Calculations on Au4Ga3Sb3 (#156) with GGA-PBEsol yield a formation energy of -0.12 eV atom⁻¹.
Calculations on C56H62Ge2 (P-1) with LDA (remark: doubtful: it includes the strain energy of another functional's geometry) yield a formation energy of -0.05 eV atom⁻¹.
Calculations on CO2 (#60) with HSE06+D3(BJ) (remark: doubtful: it includes the strain energy of another functional's geometry) yield a formation energy of -1.30 eV atom⁻¹.
Calculations on ordered Ba1.5Ca0.5HfO4 (#164) with r²SCAN yield a formation energy of -3.35 eV atom⁻¹.
Calculations on Cr2Fe5Ni (I4/mmm) with RPA@PBEsol (remark: doubtful: it includes the strain energy of another functional's geometry) yield a formation energy of 0.04 eV atom⁻¹.
Calculations on Hg4MnSe4Te (#82) with HSE yield a formation energy of -0.45 eV atom⁻¹.
Calculations on ordered Ga0.5Al0.5Te0.125Se0.875 (#156) with rev-vdW-DF2 yield a formation energy of -0.61 eV atom⁻¹.
Calculations on ordered LuAs0.5Sb0.5 (#166) with GGA-PBEsol yield a formation energy of -1.22 eV atom⁻¹.